Computed values

| crystal | case | functional | remark | infrared band strength per cell for out-of-plane polarisation [km/mol] |
|---|---|---|---|---|
| α-cristobalite SiO2(101) with 4.9 single silanols per nm² | band of the O-H stretch of weakly hydrogen-bonded OH bonded to Si (the higher in wavenumber of 2 such; 2 modes per cell) at the reacting site before the step O-SiMe3* + SiCl4 → O-SiCl3* + SiMe3Cl (earlier: SiMe3(NMe2) binds at O-H and loses NMe2 as HNMe2), 1.6 nm² cell | PBEsol | not checked against measurements | 0.4 |